{"compound": "m-hafnium oxide", "system": "Ta–Lu complex (TaHf–LuHf), charge -1, spin 1/2, about C1 symmetry, nucleus: Hf with 7 O at 2.01 to 2.27 Å, 3.39 Å from the atom with the most spin", "method": "PBEsol on HSE06 geometries", "remark": "hardly checked against measurements for such a metal; the isotropic part lacks core polarization", "¹⁷⁷Hf isotropic hyperfine parameter a_iso [MHz]": 3.03, "axial part (A∥ − A_iso)/2 of the ¹⁷⁷Hf hyperfine tensor [MHz]": 0.71}